DFT results

When the clean Al(110) surface after uptake of 13.3 O atoms/nm² (0.90 nm² cell) is calculated with r²SCAN+rVV10 (remark: a rebuilt layer, which a real surface needn't reach; from a provisional projection), the mean ICOHP of the intact Al–Al back bonds before modification, for surface Al bonded to 1 O of the added atoms is -1.81 eV and the final-state average ICOHP of the unbroken back bonds to Al of surface Al atoms having 1 added O neighbors is -2.27 eV.